A Si atom (bonded to 1 H at 1.48 Å, 2 Si at 2.35 Å and 1 Ge at 2.39 Å; bonded to the added H; 1.6 Å into the Si0.75Ge0.25 from the Si0.75Ge0.25/SiO2 interface at the channel's upper face) at a Si vacancy with added 2 H (charge -1; spin moment 1 μB; 2.5 Å into the Si0.75Ge0.25 from the Si0.75Ge0.25/SiO2 interface at the channel's upper face) in a stack of Si0.75Ge0.25(001) channel strained to Si with HfO2/SiO2 as gate dielectric was studied in PBEsol ΔSCF on HSE06 geometries (remark: atoms' shifts narrowly missed their lab check; one small model of the interface; the alloy is an ordered stand-in; the frozen core made Si's shifts 12% too large in test molecules), where its ΔE_B^initial(Si 2p) vs. the same atom without the defect equals -0.54 eV and its final-state contribution to the Si 2p core-level shift relative to the same atom without the defect equals 0.19 eV.